Calculated properties

GGA-PBEsol run on orthorhombic CsAgCl₂ finished: lowest zone-center optical phonon frequency (negative if imaginary) = 32.23 cm⁻¹, mean clamped-ion dielectric constant = 3.495, long-wavelength refractive index n∞ averaged over polarisation directions = 1.869
LDA run on SiC (silicon carbide) in P3m1, trigonal finished: D(E) averaged from about 0.2 eV below to about 0.2 eV above EF = 0.307 states/eV per atom
GGA-PBEsol run on ZrSiC2 in P3m1 finished: atomic volume = 13.2 Å^3/atom
PBEsol+SOC run on BaTe₃ (barium tritelluride) in P-42₁m, tetragonal, +2.4% axial strain in the [100] direction (remark: doubtful: the k-points may have missed a band edge, or a crossing of bands) finished: calculated energy gap = 0.63 eV